SnInCdNi<sub>9</sub>N<sub>3</sub> in No. 156 / r2SCAN meta-GGA / calculated band gap E<sub>g</sub>: 0.00 eV
Sn<sub>5</sub>Ti<sub>4</sub>Ga<sub>4</sub>Zn<sub>4</sub>SiO<sub>30</sub> in No. 38 / r2SCANh / calculated band gap E<sub>g</sub>: 3.80 eV
InAuCuTi in No. 216, non-spin-polarized / HSE06 hybrid DFT / calculated band gap E<sub>g</sub>: 0.00 eV
Ba2GaZrO5F in P4mm / HSE06 hybrid DFT / calculated band gap E<sub>g</sub>: 4.01 eV
Ga<sub>3</sub>NaSi in No. 107, non-spin-polarized / r2SCAN meta-GGA / calculated band gap E<sub>g</sub>: 0.00 eV
HfHgCuNaO<sub>4</sub> in No. 13 / HSE06 hybrid DFT / calculated band gap E<sub>g</sub>: 3.20 eV
SiC in No. 62 / HSE06 hybrid DFT / calculated band gap E<sub>g</sub>: 3.33 eV [expt.: SiC (phase not stated): band gap 3.0 eV (298 K)]
HfAlLi<sub>3</sub>O<sub>5</sub> in No. 8 / HSE06 hybrid DFT / calculated band gap E<sub>g</sub>: 6.74 eV
Y<sub>3</sub>Ag<sub>2</sub>NaF<sub>12</sub> in No. 143 / HSE06 hybrid DFT / calculated band gap E<sub>g</sub>: 5.21 eV
WV<sub>4</sub>C<sub>4</sub> in No. 14 / r2SCAN meta-GGA / calculated band gap E<sub>g</sub>: 0.00 eV
V<sub>4</sub>BeCa<sub>7</sub>O<sub>12</sub> in No. 156 / HSE06 hybrid DFT / calculated band gap E<sub>g</sub>: 2.65 eV
VSbO<sub>5</sub> in No. 11 / HSE06 hybrid DFT / calculated band gap E<sub>g</sub>: 3.73 eV
Ta3Fe4AlSb2 in Imm2 / HSE06 hybrid DFT / calculated band gap E<sub>g</sub>: 1.12 eV
Gd<sub>8</sub>Si<sub>4</sub>O<sub>19</sub> in No. 4 / HSE06 hybrid DFT / calculated band gap E<sub>g</sub>: 4.20 eV
TaNF2 in P-6m2 / r2SCAN+rVV10 / calculated band gap E<sub>g</sub>: 2.24 eV
GaLiCs<sub>2</sub>As<sub>2</sub> in No. 115 / HSE06+D3 / calculated band gap E<sub>g</sub>: 0.73 eV